Calculated properties

hexagonal MnAu₃(0001) surface [P6₃/mmc] (7.0 Å thick film) was studied in SevenNet-l3i5 (machine-learned potential) (remark: not the ground state), where its γ_surf equals 0.64 J/m^2. A neutral Sr-on-Pt antisite (Sr_Pt) (site 1 of 3) in tetragonal Sr₂Pt₄Zn₃In [P4̄m2] (supercell size: 30 atoms) was studied in HSE06, where its DOS within ~0.4 eV of EF equals 0.335 states/eV per atom. Within PBEsol, orthorhombic Au₃SnBi₂ [Fmmm] is found to have a K0 of 83 GPa. Within r2SCAN, tetragonal Sc₃RhCo₂(101) surface [P4/mmm] (11.8 Å thick film) is found to have an average nearest-neighbor distance of 2.658 Å, a film thickness (nucleus to nucleus) of 10.85 Å and a separation of the closest pair of atoms of 2.564 Å. monoclinic Pb₂O₃(001) surface [P2₁/c] (10.8 Å thick film) was studied in HISS, where its computed electronic band gap equals 2.34 eV. monoclinic Ag₃Al₅ [Cm] was studied in PBEsol (remark: without LO-TO splitting), where its highest phonon wavenumber at q = 0 (without LO–TO splitting) equals 341 1/cm. Within LDA, Hf substituting for vanadium (Hf_V) in cubic VZn₇ [Fm3̄m] (1 in every 4 substituted) (remark: doubtful: it includes the strain energy of another functional's geometry) is found to have a substitution energy E_sub of -0.02 eV. Hf substituting for Ag in delafossite AgInO2 [R-3m] (1 in 7) was studied in PBEsol (remark: doubtful: differences from other cells or methods may come from unequal k-meshes, smearings or other settings), where its largest atomic spin magnetic moment equals 0.052 μ_B. A neutral Rh vacancy in Mo2IrRh [Pmm2] (32-atom cell, from the pure elements) was studied in r2SCAN+SOC, where its formation energy equals 3.23 eV. BaCa2Mg [P4mm] was studied in PET-OMat-S (machine-learned potential) (remark: without LO-TO splitting), where its highest phonon wavenumber at q = 0 (without LO–TO splitting) equals 180 1/cm. A neutral Al-on-Ga antisite (Al_Ga) (site 4 of 4) in orthorhombic InGa₄AlP₆ [Pmm2] (supercell size: 24 atoms) was studied in DD-r2SCANH, where its computed maximum bandgap in the neighbourhood of the Fermi energy equals 2.297 eV and its computed HOMO-LUMO gap equals 2.297 eV. Within r2SCAN, Au substituting for Ge (Au_Ge) in tetragonal PdNiGe [P4/nmm] (1 in every 8 substituted) is found to have a DOS within ~0.4 eV of EF of 0.368 states/eV per atom. A neutral P interstitial in YNi2GeP [I4mm] (25-atom cell) was studied in r2SCAN, where its max. displacement of host atoms equals 1.010 Å. Cd substituting for Li (Cd_Li) (site 1 of 2) in rhombohedral Li₂MgMnF₆ [R3] (1 in every 8 substituted) was studied in r2SCAN, where its total magnetic moment per cell equals 21 μ_B and its largest atomic spin magnetic moment equals 4.407 μ_B. tetragonal HfMn₄As₂(100) surface [P4₂/mnm] (10.4 Å thick film) was studied in r2SCAN, where its computed electronic band gap equals 0.00 eV. trigonal CoNiCu₂ [P3m1] was studied in HSE06, where its computed electronic band gap equals 0.00 eV. Within r2SCAN, a neutral Fe-on-Co antisite (14-fold site) in FeCoAl [P3m1] (36-atom cell) is found to have a DOS within ~0.4 eV of EF of 0.646 states/eV per atom, a spin polarization near the Fermi level of -39.95 %, a total magnetic moment per cell of 40.69 μ_B and a largest atomic spin magnetic moment of 2.835 μ_B. Within HSE06, monoclinic ScBiO₃(001) surface [P2₁/c] (11.3 Å thick film) is found to have an ionisation energy of 6.12 eV. Within r2SCAN, a neutral Ge-on-Ti antisite (Ge_Ti) (10-fold site) in tetragonal Ti₄ZnGe₇ [I4̄m2] (supercell size: 48 atoms) is found to have a mean radial shift ⟨Δr⟩ of the defect's first neighbours (negative if inward) of 0.073 Å and a max. displacement of host atoms of 0.196 Å. Within HSE06, tetragonal Ga₄NAs₂Sb(100) surface [I4̄2m] (11.0 Å thick film) is found to have a computed electronic band gap of 0.00 eV. Within HSE06, Ga substituting for Sn (Ga_Sn) (next to 4 Hf, 4 Nb and 1 Zr) in tetragonal ordered Hf₀.₅Zr₀.₅NbSn [I4mm] (1 in every 10 substituted) is found to have a substitution energy E_sub of -0.07 eV. Within PET-OMat-S (machine-learned potential), a neutral missing Co atom (v_Co) (site 2 of 2) in tetragonal Co₂NiCu [I4̄m2] (32-site supercell, all Δμ = 0 relative to the elemental phases) is found to have a formation energy of 1.62 eV. A neutral P-on-Ir antisite in IrPTe [P213] (24-atom cell, from the pure elements) was studied in PBEsol, where its formation energy equals 3.05 eV. Within r2SCAN, monoclinic MnNi₄Ge [C2/m] is found to have a volume per atom of 11.4 Å³ per atom.